| Formula | Space group | Case | Functional | Remark | Bulk modulus B_0 [GPa] |
|---|---|---|---|---|---|
| CuAg3Al3 | R3m, No. 160 | - | EAM (force field) | - | 106 |
| SrTa7O9 | P4/mmm, No. 123 | - | MACE-MPA-0 (machine-learned potential) | - | 198 |
| NbZr2C2 | Immm, No. 71 | - | SevenNet-0 (machine-learned potential) | - | 193 |
| Co6PdCu | Pmm2 | - | EAM (force field) | - | 168 |
| KNiCl3 (potassium nickel trichloride) | Pm-3m, No. 221 | - | DFT-PBEsol | not the ground state; doubtful | 53 |
| Sc4BiSe3 | I4/mmm, No. 139 | - | DFT-HSE06 | - | 81 |
| Ba2AlO3Br | P4/nmm, No. 129 | - | DFT-r2SCAN | - | 40 |
| Sr3FeNb2O9 | P-3m1, No. 164 | - | PET-OMat-S (machine-learned potential) | - | 78 |
| CuPdSn6 | R-3 | on the lattice of CuAuSn6 | SevenNet-l3i5 (machine-learned potential) | - | 46 |
| W2GaC | R3m, No. 160 | fixed Nb2GaC cell | DFT-r2SCAN | - | 130 |
| Sc2ZrIn | P4/mmm, No. 123 | - | DFT-PBEsol | - | 77 |
| LuCu6N8 | Fm-3m | - | SevenNet-l3i5 (machine-learned potential) | - | 139 |